Calculated properties

formula & case & theory & remark & result \\
\hline
aqueous cleavage of the Ge-Ge bond of GeH2(GeH3)-GeH3 (a cluster model of germanium) by HO2⁻ (keeping its O-O bond) & 1 M etchant, +3 explicit H2O, direct reaction, no adduct formed & ωB97M-V/C-PCM//B3LYP-D4 & this method missed its lab check; ωB97M-V's barriers for Ge and SiGe are far above those from measured etch rates & Gibbs energy barrier at 25 °C (largest rise from the reactants or any minimum reached first) 99.4 kJ/mol; log10 of the Eyring rate per bond in s⁻¹ (25 °C, 1 mol/L of etchant) -4.6 \\
Si–N bond-breaking reaction between H$_3$PO$_4$ and Si(OH)$_3$-NHSiH$_3$ (silicon nitride in the cluster approximation) under aqueous conditions & 3 extra explicit H2O, [etchant] = 1 M, associative pathway & DLPNO-CCSD(T)/CBS//B3LYP-D4 plus ωB97M-V/SMD solvation & this method missed its lab check; ωB97M-V's Si-N barriers are far below those from measured etch rates & Gibbs energy barrier at 25 °C (largest rise from the reactants or any minimum reached first) 49.6 kJ/mol; log10 of the Eyring rate per bond in s⁻¹ (25 °C, 1 mol/L of etchant) 4.1 \\
aqueous cleavage of the Zn-O bond of Zn(OH)(H2O)2-OGa(OH)2(H2O) (a cluster model of an oxide of In, Ga, Zn or Sn, such as IGZO or ITO) by H2O2 (keeping its O-O bond) & 3 additional explicit water molecules, 1 M etchant, alternative to the lowest pathway found, incoming group binds to the metal first & LC-ωPBE-D3(BJ)/SMD//B3LYP-D4 & this method missed its lab check; the metal has fewer neighbors than in many solids, so may react far more easily than its film; the metal may hold too few waters; ωB97M-V's barriers on metals are below measured ones; forms with a further bridge, which can be much lower, were left out & Gibbs energy barrier at 25 °C (largest rise from the reactants or any minimum reached first) 20.1 kJ/mol \\
the aqueous cleavage of the Ge-Si bond of Ge(OSiH3)(SiH3)2-SiH3 (a cluster model of SiGe under its native oxide) by HF & 3 further explicit waters, etchant at 1 mol/L, direct path with no adduct & r2SCAN-D4/SMD//B3LYP-D4 & this method missed its lab check; ωB97M-V's barriers for Ge and SiGe are far above those from measured etch rates & Gibbs energy barrier at 25 °C (largest rise from the reactants or any minimum reached first) 150.5 kJ/mol; log10 of the Eyring rate per bond in s⁻¹ (25 °C, 1 mol/L of etchant) -13.6 \\
HF$_2$⁻-mediated Ge–Si bond scission in the SiGe model cluster GeF$_3$-SiH$_3$ in water & 3 extra explicit H2O, [etchant] = 1 M, associative pathway & r2SCAN-D4/SMD//B3LYP-D4 & this method missed its lab check; ωB97M-V's barriers for Ge and SiGe are far above those from measured etch rates & Gibbs energy barrier at 25 °C (largest rise from the reactants or any minimum reached first) 115.8 kJ/mol; log10 of the Eyring rate per bond in s⁻¹ (25 °C, 1 mol/L of etchant) -7.5 \\
oxidative attack of peracetic acid on the Si–Ge bond of SiH$_2$(OH)–Ge(SiH$_3$)$_3$ (a cluster mimicking SiGe) in aqueous medium & 3 extra explicit H2O, [etchant] = 1 M, multistep oxidation pathway & PBE0-D3(BJ)/SMD//B3LYP-D4 & this method missed its lab check; ωB97M-V's barriers for Ge and SiGe are far above those from measured etch rates & Gibbs energy barrier at 25 °C (largest rise from the reactants or any minimum reached first) 66.2 kJ/mol; log10 of the Eyring rate per bond in s⁻¹ (25 °C, 1 mol/L of etchant) 1.2 \\
the aqueous cleavage of the Ge-Si bond of Ge(OSiH3)3-SiH3 (a cluster model of SiGe under its native oxide) by HF2⁻ & 3 further explicit waters, etchant at 1 mol/L, an alternative to the lowest path found, associative path & r2SCAN-D4/SMD//B3LYP-D4 & this method missed its lab check; ωB97M-V's barriers for Ge and SiGe are far above those from measured etch rates & Gibbs energy barrier at 25 °C (largest rise from the reactants or any minimum reached first) 147.4 kJ/mol \\
Si-O bond breaking by HF(aq) plus H$_3$O⁺(aq) in SiO$_2$ modeled as a SiF$_3$-OSi(OSiH$_3$)$_3$ cluster & extra explicit H2O: 3, etchant: 1 mol/L, preassociated, mechanism: associative, path: alternative to lowest found & ωB97M-V/SMD//B3LYP-D4 & this method missed its lab check & Gibbs energy barrier at 25 °C (largest rise from the reactants or any minimum reached first) 46.9 kJ/mol \\